HSE06 gives an O dangling bond (backed by one Si) near the interface of SiO2 on Si(111) (model 2) (0.7 Å into the amorphous SiO2 from interface 2) (remark: one site in one model; shallow levels aren't counted) a q(EF = E_VBM), Si of 0.00 e and a thermodynamically stable charge state for EF at the Si CBM of -1 e.